Computed values

amorphous phase of In-Ga-Zn-O with 1:4:1 cation stoichiometry, Ga atom (bonded to 4 O; 3.04 Å from the defect) at interstitial H (charge +1; as a hydroxyl; nearest metals Ga at 2.3 Å, In at 2.8 Å, Ga at 3.0 Å, Zn at 3.1 Å and Ga at 3.2 Å) by LAK on r²SCAN geometries (remark: such values missed their lab check; a learned potential made the glass; includes a lasting rearrangement of the glass) => C_Q(⁷¹Ga) 13.1 MHz
amorphous phase of In-Ga-Zn-O with 2:3:1 cation stoichiometry, Ga atom (bonded to 4 O at 1.79 to 1.95 Å), melt-quench model no. 4, without defects by DFT-r2SCAN (remark: such values missed their lab check; a learned potential made the glass) => C_Q(⁷¹Ga) -17.8 MHz, quadrupolar asymmetry parameter η_Q 0.81
amorphous InGaZnO4 of low density (5.24 g/cm³), Ga atom (bonded to 4 O; 3.31 Å from the defect) at interstitial H (charge +1; as a hydroxyl; nearest metals Zn at 2.5 Å, Zn at 2.6 Å, Ga at 3.3 Å, Zn at 3.4 Å and In at 3.4 Å) by LAK on r²SCAN geometries (remark: such values missed their lab check; a learned potential made the glass; includes a lasting rearrangement of the glass) => C_Q(⁷¹Ga) 11.4 MHz
amorphous phase of In-Ga-Zn-O with 1:3:6 cation stoichiometry, Ga atom (bonded to 4 O; 3.58 Å from the defect) at an O vacancy holding one H (charge -1; as H on metal; the missing O was bonded to 4 Zn; nearest metals Zn at 1.6 Å, Zn at 1.8 Å, Zn at 1.8 Å, Zn at 2.3 Å and Zn at 3.1 Å) by DFT-r2SCAN (remark: such values missed their lab check; a learned potential made the glass; metals trap two of the electrons, and in HSE06 such forms are almost never as stable as charge +1) => C_Q(⁷¹Ga) 16.3 MHz, quadrupolar asymmetry parameter η_Q 0.47
gallium zinc oxide (amorphous, 2 Ga per 1 Zn), Ga atom (bonded to 4 O at 1.78 to 1.92 Å), melt-quench model no. 6, without defects by DFT-r2SCAN (remark: such values missed their lab check; a learned potential made the glass) => C_Q(⁷¹Ga) -29.6 MHz, quadrupolar asymmetry parameter η_Q 0.37
amorphous phase of In-Ga-Zn-O with 1:2:1 cation stoichiometry, Ga atom (bonded to 4 O; 3.18 Å from the defect) at an O vacancy (charge 0; the missing O was bonded to 2 Ga and 2 Zn; nearest metals Ga at 1.3 Å, Zn at 1.8 Å, Zn at 2.0 Å, Ga at 2.4 Å and Ga at 3.2 Å) by DFT-r2SCAN (remark: such values missed their lab check; a learned potential made the glass; includes a lasting rearrangement of the glass) => C_Q(⁷¹Ga) 11.1 MHz, quadrupolar asymmetry parameter η_Q 0.15
amorphous form of Ga2O3, Ga atom (bonded to 5 O; 3.33 Å from the defect) at interstitial H (charge +1; as a hydroxyl; nearest metals Ga at 2.4 Å, Ga at 2.4 Å, Ga at 2.8 Å, Ga at 3.0 Å and Ga at 3.3 Å) by LAK on r²SCAN geometries (remark: such values missed their lab check; a learned potential made the glass) => C_Q(⁷¹Ga) 17.2 MHz
amorphous In-Ga oxide (In:Ga = 1:5), Ga atom (bonded to 4 O; 3.73 Å from the defect) at an O vacancy (charge 0; the missing O was bonded to 3 Ga; nearest metals Ga at 1.5 Å, Ga at 1.6 Å, Ga at 2.3 Å, In at 3.5 Å and Ga at 3.7 Å) by DFT-r2SCAN (remark: such values missed their lab check; a learned potential made the glass) => C_Q(⁷¹Ga) -18.3 MHz, quadrupolar asymmetry parameter η_Q 0.84
amorphous In-Ga oxide (In:Ga = 1:2), Ga atom (bonded to 4 O at 1.79 to 1.92 Å), defect-free, quenched sample 5 by DFT-r2SCAN (remark: such values missed their lab check; a learned potential made the glass) => C_Q(⁷¹Ga) 21.0 MHz, quadrupolar asymmetry parameter η_Q 0.52
amorphous Ga-Zn oxide (Ga:Zn = 1:1), Ga atom (bonded to 4 O; 2.98 Å from the defect) at an O vacancy holding two H (charge +2; as one H on metal and a hydroxyl; the missing O was bonded to 2 Ga and 1 Zn; nearest metals Ga at 1.9 Å, Ga at 1.9 Å, Ga at 3.5 Å, Zn at 3.8 Å and Ga at 3.8 Å) by DFT-r2SCAN (remark: such values missed their lab check; a learned potential made the glass; includes a lasting rearrangement of the glass) => C_Q(⁷¹Ga) 13.1 MHz, quadrupolar asymmetry parameter η_Q 0.65
gallium zinc oxide (amorphous, 5 Ga per 1 Zn), Ga atom (bonded to 4 O at 1.78 to 1.89 Å), melt-quench model no. 6, without defects by HSE06 on r²SCAN geometries (remark: such values missed their lab check; a learned potential made the glass) => C_Q(⁷¹Ga) -17.7 MHz
amorphous phase of In-Ga-Zn-O with 10:1:1 cation stoichiometry, Ga atom (neighbours O at 1.82, 1.85 and 1.91 Å; H at 1.63 Å; nearest metal In at 3.09 Å; 1.63 Å from the defect) at an O vacancy holding one H (charge +1; as H on metal; the missing O was bonded to 2 In and 1 Ga; nearest metals Ga at 2.0 Å, In at 2.3 Å, In at 2.7 Å, Zn at 3.7 Å and Ga at 3.8 Å) by DFT-r2SCAN (remark: such values missed their lab check; a learned potential made the glass) => C_Q(⁷¹Ga) 18.9 MHz, quadrupolar asymmetry parameter η_Q 0.23
indium gallium oxide (amorphous, 1 In per 1 Ga), Ga atom (bonded to 4 O; 3.70 Å from the defect) at an O vacancy holding one H (charge +1; as H on metal; the missing O was bonded to 1 In and 2 Ga; nearest metals Ga at 1.6 Å, In at 2.1 Å, Ga at 2.1 Å, In at 3.5 Å and Ga at 3.7 Å) by LAK on r²SCAN geometries (remark: such values missed their lab check; a learned potential made the glass) => C_Q(⁷¹Ga) 32.0 MHz
gallium zinc oxide (amorphous, 1 Ga per 2 Zn), Ga atom (bonded to 4 O; 3.67 Å from the defect) at interstitial H (charge -1; as H on metal; nearest metals Zn at 1.6 Å, Zn at 1.7 Å, Ga at 2.5 Å, Zn at 2.9 Å and Zn at 2.9 Å) by HSE06 on r²SCAN geometries (remark: such values missed their lab check; a learned potential made the glass; usually not the lowest form at this charge; includes a lasting rearrangement of the glass) => C_Q(⁷¹Ga) -26.4 MHz
amorphous phase of In-Ga-Zn-O with 1:1:2 cation stoichiometry, Ga atom (bonded to 4 O; 3.58 Å from the defect) at interstitial H (charge -1; as H on metal; nearest metals Zn at 1.7 Å, Ga at 1.7 Å, Zn at 2.6 Å, Ga at 3.2 Å and In at 3.3 Å) by LAK on r²SCAN geometries (remark: such values missed their lab check; a learned potential made the glass; usually not the lowest form at this charge; includes a lasting rearrangement of the glass; the sign means little, as η is near 1) => C_Q(⁷¹Ga) 16.0 MHz
amorphous phase of In-Ga-Zn-O with 2:1:1 cation stoichiometry, Ga atom (bonded to 4 O; 3.10 Å from the defect) at an O vacancy with one H 2.9 Å away (charge -1; as H on metal; the missing O was bonded to 2 In, 1 Ga and 1 Zn; the metals nearest to the vacant site are Ga at 1.6 Å, In at 1.9 Å, Zn at 2.3 Å, In at 2.3 Å and Zn at 3.0 Å) by DFT-r2SCAN (remark: such values missed their lab check; a learned potential made the glass; it may ionize in a larger cell; metals trap two of the electrons, and in HSE06 such forms are almost never as stable as charge +1) => C_Q(⁷¹Ga) 13.4 MHz, quadrupolar asymmetry parameter η_Q 0.51
amorphous phase of In-Ga-Zn-O with 1:3:2 cation stoichiometry, Ga atom (bonded to 5 O at 1.85 to 2.16 Å), melt-quench model no. 8, without defects by HSE06 on r²SCAN geometries (remark: such values missed their lab check; a learned potential made the glass) => C_Q(⁷¹Ga) 17.0 MHz
amorphous phase of In-Ga-Zn-O with 2:1:2 cation stoichiometry, Ga atom (bonded to 4 O at 1.83 to 1.88 Å), melt-quench model no. 7, without defects by HSE06 on r²SCAN geometries (remark: such values missed their lab check; a learned potential made the glass) => C_Q(⁷¹Ga) 17.2 MHz
indium gallium oxide (amorphous, 2 In per 1 Ga), Ga atom (bonded to 5 O; 3.04 Å from the defect) at an O vacancy holding one H (charge -1; as H on metal; the missing O was bonded to 1 In and 2 Ga; nearest metals In at 1.5 Å, Ga at 2.1 Å, Ga at 2.1 Å, In at 3.2 Å and Ga at 3.4 Å) by LAK on r²SCAN geometries (remark: such values missed their lab check; a learned potential made the glass; the structure isn't a minimum in HSE06; it may ionize in a larger cell; metals trap two of the electrons, and in HSE06 such forms are almost never as stable as charge +1) => C_Q(⁷¹Ga) 14.4 MHz